## PdIrV2 (space group No. 59)
r2SCAN meta-GGA results
free-carrier plasma frequency: 2.84 eV
RMS Fermi velocity: 2.57 ×10⁵ m/s
product of resistivity and mean free path: 17.4 ×10⁻¹⁶ Ω m²
ωp,min: 2.53 eV
largest intraband plasma frequency: 3.25 eV
ρλ along the most favorable axis: 13.8 ×10⁻¹⁶ Ω m²

## Ta4NiGa (space group P4/mcc)
r2SCAN meta-GGA results
free-carrier plasma frequency: 2.46 eV
RMS Fermi velocity: 2.85 ×10⁵ m/s
product of resistivity and mean free path: 25.2 ×10⁻¹⁶ Ω m²
ωp,min: 2.11 eV
largest intraband plasma frequency: 3.04 eV
ρλ along the most favorable axis: 17.7 ×10⁻¹⁶ Ω m²

## InCuLa2 (space group No. 123)
r2SCAN meta-GGA results
free-carrier plasma frequency: 4.02 eV
RMS Fermi velocity: 4.63 ×10⁵ m/s
product of resistivity and mean free path: 16.5 ×10⁻¹⁶ Ω m²
ωp,min: 3.94 eV
largest intraband plasma frequency: 4.18 eV
ρλ along the most favorable axis: 16.2 ×10⁻¹⁶ Ω m²

## InCuRh2 (space group No. 123)
r2SCAN meta-GGA results
free-carrier plasma frequency: 5.21 eV
RMS Fermi velocity: 4.43 ×10⁵ m/s
product of resistivity and mean free path: 9.08 ×10⁻¹⁶ Ω m²
ωp,min: 4.47 eV
largest intraband plasma frequency: 5.55 eV
ρλ along the most favorable axis: 7.95 ×10⁻¹⁶ Ω m²

## Al2Zn3 (space group No. 70)
r2SCAN meta-GGA results
free-carrier plasma frequency: 8.81 eV
RMS Fermi velocity: 13.4 ×10⁵ m/s
product of resistivity and mean free path: 9.29 ×10⁻¹⁶ Ω m²
ωp,min: 6.35 eV
largest intraband plasma frequency: 9.97 eV
ρλ along the most favorable axis: 7.45 ×10⁻¹⁶ Ω m²

## Sr3La3YTe8 (space group R-3m)
r2SCAN+rVV10 results
free-carrier plasma frequency: 2.65 eV
RMS Fermi velocity: 5.41 ×10⁵ m/s
product of resistivity and mean free path: 38.2 ×10⁻¹⁶ Ω m²
ωp,min: 2.57 eV
largest intraband plasma frequency: 2.69 eV
ρλ along the most favorable axis: 37.9 ×10⁻¹⁶ Ω m²

## Ag6Mg5Sc (space group No. 71)
r2SCAN meta-GGA results
free-carrier plasma frequency: 5.23 eV
RMS Fermi velocity: 7.02 ×10⁵ m/s
product of resistivity and mean free path: 13.5 ×10⁻¹⁶ Ω m²
ωp,min: 4.75 eV
largest intraband plasma frequency: 5.50 eV
ρλ along the most favorable axis: 12.5 ×10⁻¹⁶ Ω m²

## IrFeMnV (space group No. 216)
r2SCAN meta-GGA results
free-carrier plasma frequency: 2.82 eV
RMS Fermi velocity: 3.26 ×10⁵ m/s
product of resistivity and mean free path: 23.0 ×10⁻¹⁶ Ω m²
degree of transport spin polarisation: 56 %

## SrMg8Pd4 (space group I4/mmm)
r2SCAN meta-GGA results
free-carrier plasma frequency: 5.07 eV
RMS Fermi velocity: 6.89 ×10⁵ m/s
product of resistivity and mean free path: 14.0 ×10⁻¹⁶ Ω m²
ωp,min: 3.99 eV
largest intraband plasma frequency: 5.53 eV
ρλ along the most favorable axis: 12.0 ×10⁻¹⁶ Ω m²

## Al9LaSr2 (space group No. 166)
r2SCAN meta-GGA results
free-carrier plasma frequency: 3.67 eV
RMS Fermi velocity: 5.01 ×10⁵ m/s
product of resistivity and mean free path: 20.3 ×10⁻¹⁶ Ω m²
ωp,min: 3.27 eV
largest intraband plasma frequency: 3.85 eV
ρλ along the most favorable axis: 18.9 ×10⁻¹⁶ Ω m²

## Rh4Ca3Si4 (space group No. 217)
r2SCAN meta-GGA results
free-carrier plasma frequency: 2.51 eV
RMS Fermi velocity: 3.46 ×10⁵ m/s
product of resistivity and mean free path: 28.3 ×10⁻¹⁶ Ω m²

## Ta14Ni (space group P42/mnm)
r2SCAN meta-GGA results
free-carrier plasma frequency: 1.89 eV
RMS Fermi velocity: 1.75 ×10⁵ m/s
product of resistivity and mean free path: 26.2 ×10⁻¹⁶ Ω m²
ωp,min: 1.72 eV
largest intraband plasma frequency: 1.96 eV
ρλ along the most favorable axis: 24.7 ×10⁻¹⁶ Ω m²

## Sn3Pt4TiLa2 (space group No. 115)
r2SCAN meta-GGA results
free-carrier plasma frequency: 3.02 eV
RMS Fermi velocity: 3.62 ×10⁵ m/s
product of resistivity and mean free path: 22.6 ×10⁻¹⁶ Ω m²
ωp,min: 1.03 eV
largest intraband plasma frequency: 3.62 eV
ρλ along the most favorable axis: 15.9 ×10⁻¹⁶ Ω m²

## Ag5Mg5Ca2 (space group No. 47)
r2SCAN meta-GGA results
free-carrier plasma frequency: 5.83 eV
RMS Fermi velocity: 7.79 ×10⁵ m/s
product of resistivity and mean free path: 12.3 ×10⁻¹⁶ Ω m²
ωp,min: 5.09 eV
largest intraband plasma frequency: 6.96 eV
ρλ along the most favorable axis: 9.13 ×10⁻¹⁶ Ω m²

## Pd3Zr (space group No. 194)
r2SCAN meta-GGA results
free-carrier plasma frequency: 3.56 eV
RMS Fermi velocity: 4.56 ×10⁵ m/s
product of resistivity and mean free path: 20.3 ×10⁻¹⁶ Ω m²
ωp,min: 3.17 eV
largest intraband plasma frequency: 4.25 eV
ρλ along the most favorable axis: 12.0 ×10⁻¹⁶ Ω m²

## Zn2Pt3Ti (space group No. 164)
r2SCAN meta-GGA results
free-carrier plasma frequency: 4.01 eV
RMS Fermi velocity: 4.11 ×10⁵ m/s
product of resistivity and mean free path: 13.5 ×10⁻¹⁶ Ω m²
ωp,min: 3.66 eV
largest intraband plasma frequency: 4.17 eV
ρλ along the most favorable axis: 12.5 ×10⁻¹⁶ Ω m²